Calculated properties

Compound & Case & Method & Remark & Log10 of the reaction probability per collision from the gas (300 °C, if the layer doesn't block it) \\
\hline
Ru(acac)2(CO)$_2$* → Ru(acac)(CO)$_2$* + acac* step on Ru(10$\bar{1}$5) with 8.9 H per 100 Å² preadsorbed & 1.69 nm² cell, acac: acetylacetonate & harmonic transition-state theory on rev-vdW-DF2 & this method missed its lab check on clean surfaces' barriers; the barrier may be too high, as the path starts above the reactants' lowest state; any barrier to entering the layer is left out; DFT didn't follow the whole path; may be too fast, as any rise to the separated fragments isn't counted & 0.0 \\